First-principles data

| Crystal | System | Method | Remark | Unrelaxed trap level (+2 → +1, initial-state geometry) above the valence band top of amorphous Hf₀.₅Zr₀.₅O₂ [eV] | E_rel (q: +2 → +1, after the vertical transition) [eV] | Mass-weighted structural difference between the equilibrium geometries in charge states +2 and +1 [amu^½ Å] |
|---|---|---|---|---|---|---|
| interstitial H near the interface of amorphous Hf0.5Zr0.5O2 on amorphous SiO2 | 4.5 Å into the amorphous Hf0.5Zr0.5O2 from interface 1, bonded to 1 O at charge +2, bonded to 1 Hf + 1 Zr at charge -2 | HSE | one site in one model; the glass itself may hold the carrier; this method missed its lab check; includes rebonding | 1.83 | 1.58 | 6.3 |